CaF2(111) (Fm-3m) deposited on ZnO(0001)A (P6_3mc) by r2SCAN+rVV10 => work of separation 0.86 J/m², shortest distance across the interface 2.03 Å, interface dipole 2.14 eV
Ti0.5Y0.5O1.27N0.32 on single-layer MoS2 by dielectric-dependent PBE0 (remark: a learned potential made the glass; this method failed its lab check) => theoretical dielectric film band gap (E_g) 4.243 eV
Sc(0001) bonded to Co2Si-type Ni2Si(210) by r2SCAN+rVV10 => interfacial distance 1.89 Å
Nb2Se(001) (C2/m) deposited on Mo3B2(100) (P4/mbm) by r2SCAN+rVV10 => work of separation 2.39 J/m², shortest distance across the interface 2.33 Å, work function difference (Nb2Se minus Mo3B2) -0.93 eV